Computed values

When orthorhombic LaBiFe4O9 (Pmc21) is calculated with r²SCAN+U, the volumetric mass density is 5.82 g/cm^3.

We ran DFT (r2SCAN) on Cm2AgAl (Fm-3m) and found that its volumetric mass density is 10.52 g/cm^3, its E_coh per atom is 3.75 eV atom⁻¹ and its density of states at the Fermi level is 0.876 per eV per atom.

We ran r²SCAN+rVV10 on MoSb (Pnma) and found that its volumetric mass density is 9.30 g/cm^3, its E_coh per atom is 4.27 eV atom⁻¹ and its density of states at the Fermi level is 0.504 per eV per atom.

When monoclinic Cu3GeO4 (C2/m) is calculated with DFT (r2SCAN), the volumetric mass density is 6.06 g/cm^3 and the E_coh per atom is 4.42 eV atom⁻¹.